Calculations on a neutral vacancy on the Zn sublattice (V(Zn)) in BaZnCr2O8 (R-3) (48 atoms per supercell, pure elements as reference) with r2SCAN+rVV10 yield a formation energy of 7.69 eV. Calculations on neutral antisite C on the Si sublattice (C(Si)) (site 3 of 4) in ZrMoSi4C6 (Pmm2) (48 atoms per supercell, pure elements as reference) with PET-OMAD-S (machine-learned potential) yield a formation energy of 3.80 eV.